Calculated properties

We ran DFT-HSE06 on RuRh5Al6 in Immm and found that its average DOS within approximately ±0.4 eV of the Fermi level is 0.122 states/eV per atom.
When Nb12Al13Co in P2/m (far pair) is calculated with DFT-HSE06 (remark: doubtful: it includes the strain energy of another functional's geometry), the binding energy Eb of the defect pair (negative for attraction) is 0.252 eV.
We ran PET-MAD-S 1.6 (machine-learned potential) on the (11-20) surface of Hf2GaC in R-3m (6.5 Å film) and found that its surface energy σ is 2.47 J m-2.
When Ag-site Au in Hf2AgS4 in Fd-3m (25% Au) is calculated with DFT-r2SCAN, the unit cell dimension a is 10.63 Å, the mean dopant–neighbour distance over the 4 closest atoms is 2.453 Å and the lattice volume change on a per-atom basis is -0.291 %.
We ran PET-OMat-S (machine-learned potential) on CrRu5Al4 in P4/mmm and found that its heat of formation is -0.51 eV/atom.
We ran DFT-r2SCAN on O-site F (4-fold site) in yttrium zirconate (Y2Zr2O7) in C2/m (1 in 21) and found that its total spin magnetic moment of the cell is 1 μB and its max. atomic spin moment ms is 0.182 μB.
When a neutral O interstitial in Hf3V2Se9Te in P3m1 (45-atom cell) is calculated with HSE06+D3(BJ), the total spin magnetic moment of the cell is 8.875 μB and the max. atomic spin moment ms is 1.925 μB.
When MgHgTe2 in Pmn21 is calculated with r²SCAN+rVV10+SOC (remark: doubtful: it includes the strain energy of another functional's geometry), the heat of formation is -0.59 eV/atom.
We ran HSE12 on a 2D form of SbSeCl in P3m1 (3 layers) (remark: doubtful) and found that its valence band maximum below the vacuum level is 4.63 eV.
When BaCa3Se4 in Imma is calculated with DFT-HSE06, the theoretical energy gap is 2.93 eV.
We ran DFT-PBEsol on the (11-20) In3AlAs2Sb2 surface in P3m1 (4.4 Å film) and found that its valence band maximum below the vacuum level is 5.27 eV.
When the (010) TiCoNi2Al2 surface in Cmmm (6.2 Å film) is calculated with DFT-HSE06, the vacuum work function is 5.12 eV.
When Ge-site In in Sc2GeSe4 in I41/amd (1 in 4) is calculated with DFT-r2SCAN, the substitution energy E_sub is -0.93 eV.
We ran DFT-PBEsol on a neutral In-on-P antisite (site 3 of 4) in In7P4Sb3 in P1 (28-atom cell, from the pure elements) and found that its defect formation energy is 1.80 eV.
We ran DFT (LDA) on the (010) surface of Ag3InSn2 in Cmcm (12.8 Å film) (remark: doubtful) and found that its average DOS within approximately ±0.2 eV of the Fermi level is 0.359 states/eV per atom.
When the (100) BaSr3Pd surface in I4mm (12.1 Å film) is calculated with BLYP, the vacuum work function is 0.91 eV.